Calculated properties

DFT (r2SCAN) run on Ti at the coincidence interface of Ir(111) with O-terminated α-quartz SiO2(0001), most stable interstitial site, one solute atom per 0.83 nm², matched at 13:4 surface cells, rotated by 13.9°, SiO2 strained by -0.4% and -0.4% (remark: not checked against measurements; an idealized interface, with no sites tried inside the SiO2; the partner has distorted) finished: segregation energy from a substitutional site in bulk Ir (negative if bound) = -2.92 eV
DFT (r2SCAN) run on interfacial Mn in the Ir(111)/Si₃N₄(0001) coincidence interface (beta polymorph of Si₃N₄), one solute atom per 1.60 nm², with Si₃N₄ strained 3.2% and 3.2% to fit a 25:3 surface-cell match at 30° rotation (remark: not checked against measurements; an idealized interface, with no sites tried inside the Si3N4) finished: segregation energy from a substitutional site in bulk Ir (negative if bound) (most stable site) = -0.57 eV
DFT (r2SCAN) run on fcc Ir Σ5 (001) twist grain boundary containing S, replacing the most tightly squeezed iridium atom, one solute atom for every 0.74 nm² (remark: this method missed its lab check) finished: segregation energy from a substitutional site in bulk Ir (negative if bound) = -0.19 eV
DFT (r2SCAN) run on Al at the coincidence heterointerface of Ir(111) on Si-terminated 3C-SiC(111), on the most strongly compressed Ir site, 0.77 nm²/solute, 4:3 matched surface cells, rotated 30°, SiC strained by 1.9%/1.9% (remark: not checked against measurements; an idealized interface, with no sites tried inside the SiC) finished: segregation energy from a substitutional site in bulk Ir (negative if bound) = -0.01 eV
DFT (r2SCAN) run on Cl at the Ir(111)/N-terminated wurtzite AlN(000-1) coincidence interface, energetically preferred interstitial site, solute coverage of one atom per 0.77 nm², surface unit cells matched 4:3, relative rotation 30°, 1% and 1% strain on AlN (remark: not checked against measurements; an idealized interface, with no sites tried inside the AlN) finished: segregation energy from a substitutional site in bulk Ir (negative if bound) = -2.88 eV
RPBE run on O at the coincidence-site interface joining Ir(111) to TiN(001), one solute atom per 1.02 nm², with TiN strained 3.6% and 0.3% to fit a 16:11 surface-cell match at 4.3° rotation (remark: not checked against measurements; an idealized interface, with no sites tried inside the TiN) finished: segregation energy from a substitutional site in bulk Ir (negative if bound) (most stable site) = -2.43 eV
DFT (r2SCAN) run on sulfur at the coincidence-lattice interface between the (111) face of Ir and the (0001) face of Ti, replacing one Ir atom 1.6 Å from the interface, one solute per 1.02 nm², 16:13 commensurate surface cells, twist angle 13.9°, in-plane strains of 2.7% and 2.7% in Ti (remark: not checked against measurements; an idealized interface, with no sites tried inside the Ti; the interface's composition is only metastable; a lower structure may exist; a lower, rearranged form isn't counted) finished: segregation energy from a substitutional site in bulk Ir (negative if bound) = -1.56 eV